DFT results

DD-PBE0 on HSE06 geometries run on monoclinic hafnium dioxide (P2₁/c), complex of Li at an interstitial site and a Ba dopant on a Hf site (Liᵢ–Ba_Hf), charge 0, spin 1/2, about C1 symmetry, nucleus: Hf with 7 O at 1.96 to 2.30 Å, 2.3 Å from the atom with the most spin (remark: this charge is never the stable one) finished: integrated spin magnetization in the atom's Voronoi volume = -0.012 electrons
HSE06 hybrid DFT run on zinc-blende Si₀.₅Ge₀.₅, vanadium at an interstitial site, an ordered alloy, charge +1, spin 2, about Td symmetry, nucleus: Ge with 4 Si at 2.40 to 2.46 Å and 1 V at 2.81 Å, 2.81 Å from the atom with the most spin, mean of 6 alike (remark: the ground state is unsure; a mean over unlike nuclei or directions) finished: integrated spin magnetization in the atom's Voronoi volume = 0.066 electrons, spin-up minus spin-down p occupation in the atom's PAW sphere = 0.019 electrons, d-orbital spin population in the atom's PAW sphere = 0.004 electrons
HSE06 hybrid DFT run on α-quartz silicon dioxide, Ir at an interstitial site (Irᵢ), charge 0, spin 1/2, about C1 symmetry, nucleus: Si with 4 O at 1.64 to 2.03 Å and 1 Ir at 2.25 Å, 2.25 Å from the atom with the most spin finished: integrated spin magnetization in the atom's Voronoi volume = -0.016 electrons, s-orbital spin population in the atom's PAW sphere = -0.004 electrons, spin-up minus spin-down p occupation in the atom's PAW sphere = -0.006 electrons, d-orbital spin population in the atom's PAW sphere = -0.002 electrons
r²SCAN on HSE06 geometries run on wurtzite AlN (P63mc), Hf on Al's site next to interstitial H, charge +1, spin 1/2, about Cs symmetry, nucleus: Al with 4 N at 1.88 to 1.90 Å, 3.91 Å from the atom with the most spin, mean of 2 alike (remark: this charge is never the stable one) finished: integrated spin magnetization in the atom's Voronoi volume = 0.014 electrons
r²SCAN on HSE06 geometries run on 4H-SiC (P63mc), B on C's site next to vanadium (V, which isn't a vacancy) on Si's site, 4H polytype, charge -1, spin 1/2, on the quasi-cubic site of C and the quasi-cubic site of Si, about Cs symmetry, nucleus: V with 3 C at 1.97 to 1.98 Å and 1 B at 2.00 Å, part of the defect and with the most spin (remark: a mean over unlike nuclei or directions; sensitive to the k-mesh) finished: integrated spin magnetization in the atom's Voronoi volume = 0.952 electrons
r²SCAN on HSE06 geometries run on cubic carbon (Fd3̄m), complex of a substitutional S atom and a substitutional N atom (SC–NC), charge +2, spin 1/2, about C3v symmetry, nucleus: C with 4 C at 1.52 to 1.54 Å, 5.35 Å from the atom with the most spin, mean of 3 alike finished: integrated spin magnetization in the atom's Voronoi volume = 0.008 electrons
PBEsol on HSE06 geometries run on diamond cubic Si (Fd-3m), interstitial Ca, charge 0, spin 1, about C3v symmetry, nucleus: Si with 4 Si at 2.34 to 2.36 Å, 4.56 Å from the atom with the most spin, mean of 6 alike (remark: probably depends on the cell's size) finished: integrated spin magnetization in the atom's Voronoi volume = 0.012 electrons
HSE06 hybrid DFT run on m-zirconium oxide, complex of a Si dopant on a Zr site and a Si dopant on a Zr site (SiZr–SiZr), charge -1, spin 1/2, about C1 symmetry, nucleus: Zr with 7 O at 2.08 to 2.46 Å, with the most spin (remark: this charge is never the stable one) finished: integrated spin magnetization in the atom's Voronoi volume = 0.344 electrons, s-orbital spin population in the atom's PAW sphere = 0.025 electrons, d-orbital spin population in the atom's PAW sphere = 0.249 electrons, atomic f spin population ρf (PAW sphere) = 0.001 electrons
HSE06 hybrid DFT run on wurtzite gallium(III) nitride (P6₃mc), complex of F at an interstitial site and a B dopant on a Ga site (Fᵢ–B_Ga), charge 0, spin 1/2, about Cs symmetry, nucleus: F with 1 B at 1.38 Å, part of the defect, 2.0 Å from the atom with the most spin finished: integrated spin magnetization in the atom's Voronoi volume = 0.061 electrons, s-orbital spin population in the atom's PAW sphere = 0.010 electrons, spin-up minus spin-down p occupation in the atom's PAW sphere = 0.044 electrons
PBEsol on HSE06 geometries run on cubic yttrium(III) oxide, complex of a missing O atom and an Al dopant on an Y site (VO–AlY), charge -1, spin 1/2, on the Y site with 6 O at a mean 2.28 Å, about C1 symmetry, nucleus: Y with 5 O at 2.15 to 2.37 Å, 3.62 Å from the atom with the most spin finished: integrated spin magnetization in the atom's Voronoi volume = 0.082 electrons
DD-PBE0 on HSE06 geometries run on ordered Hf₀.₅Zr₀.₅O₂ (Pc), complex of a Si dopant on a Hf site and an Al dopant on a Hf site (SiHf–AlHf), polar orthorhombic phase, Hf and Zr in alternate (001) planes, charge 0, spin 1/2, about C1 symmetry, nucleus: Si with 4 O at 1.67 to 1.70 Å, part of the defect, 2.86 Å from the atom with the most spin (remark: a lower, rearranged state exists) finished: integrated spin magnetization in the atom's Voronoi volume = -0.001 electrons
HSE06 hybrid DFT run on orthorhombic disilicon dinitride oxide (Cmc2₁), vanadium dopant on a Si site, charge 0, spin 1/2, about C1 symmetry, nucleus: Si with 1 O at 1.62 Å and 3 N at 1.70 to 1.73 Å, 3.01 Å from the atom with the most spin finished: integrated spin magnetization in the atom's Voronoi volume = 0.004 electrons, s-orbital spin population in the atom's PAW sphere = 0.001 electrons, spin-up minus spin-down p occupation in the atom's PAW sphere = 0.002 electrons
DD-PBE0 on HSE06 geometries run on hexagonal lanthanum(III) oxide, complex of a missing O atom and a Zr dopant on a La site (VO–ZrLa), charge 0, spin 1/2, on the O site with 4 La at a mean 2.39 Å, about Cs symmetry, nucleus: Zr with 4 O at 2.06 to 2.24 Å, part of the defect and with the most spin (remark: this charge is never the stable one) finished: integrated spin magnetization in the atom's Voronoi volume = 0.125 electrons
DD-PBE0 on HSE06 geometries run on monoclinic indium gallium zinc oxide (P2/m), complex of F at an interstitial site and a W dopant on an In site (Fᵢ–W_In), Ga and Zn ordered in rows, charge +1, spin 1/2, on the In site with 6 O at a mean 2.19 Å, about Cs symmetry, nucleus: F with 2 In at 2.19 Å, 3 O at 2.21 to 2.46 Å and 1 Ga at 2.33 Å, part of the defect, 3.52 Å from the atom with the most spin (remark: sensitive to the k-mesh) finished: integrated spin magnetization in the atom's Voronoi volume = -0.002 electrons
HSE06 hybrid DFT run on beta-trisilicon tetranitride, Cd dopant on a Si site (CdSi), charge 0, spin 1, about Cs symmetry, nucleus: Si with 4 N at 1.71 to 1.73 Å, 1.73 Å from the atom with the most spin, mean of 3 alike finished: integrated spin magnetization in the atom's Voronoi volume = 0.000 electrons, s-orbital spin population in the atom's PAW sphere = -0.003 electrons, spin-up minus spin-down p occupation in the atom's PAW sphere = -0.008 electrons, d-orbital spin population in the atom's PAW sphere = 0.006 electrons
r²SCAN on HSE06 geometries run on zinc-blende GaP (F-43m), Hg on Ga's site, charge 0, spin 1/2, about Cs symmetry, nucleus: P with 3 Ga at 2.33 to 2.34 Å and 1 Hg at 2.54 Å, with the most spin (remark: probably depends on the cell's size; sensitive to the k-mesh) finished: integrated spin magnetization in the atom's Voronoi volume = 0.159 electrons